Computed values

Formula & Space group & Functional & Result \\
\hline
CsTe$_{4}$Y$_{3}$(0001) & R$\bar{3}$m & DFT (PBEsol) & γ$_{surf}$ 0.3 J/m² \\
CdMg$_{2}$Se$_{2}$Te & Imm2 & r2SCAN meta-GGA & bulk modulus K 45 GPa \\
La$_{4}$O$_{28}$Rb$_{4}$Ta$_{7}$Tc(0 0 1) & Cm & r2SCAN meta-GGA & γ$_{surf}$ 0.3 J/m² \\
Cs2PtTe2S & C2/m & r²SCAN+rVV10 & bulk modulus K 19 GPa \\
CsS$_{2}$Se$_{12}$Sn$_{7}$ & P$\bar{3}$ & r²SCAN+rVV10 & net magnetic moment μ 0.0 μ_B/atom \\
AlB2-type zirconium diboride & - & r2SCAN meta-GGA & elongation of the Wulff polyhedron 1; flatness of the minimum-surface-energy crystal shape 1; area-averaged γ of the equilibrium crystal shape (ECS) 3.08 J/m²; formation energy of a 5 nm nanoparticle -0.811 eV per atom; equilibrium crystal shape (ECS) sphericity Ψ 0.94 \\
As$_{2}$Mg$_{2}$Ra & P$\bar{3}$m1 & r2SCAN meta-GGA & ΔH$_{f}$ -1.1 eV per atom \\
Nb$_{2}$S$_{4}$Se$_{2}$W(0 0 1) & Cm & r²SCAN+rVV10 & γ$_{surf}$ 0.2 J/m² \\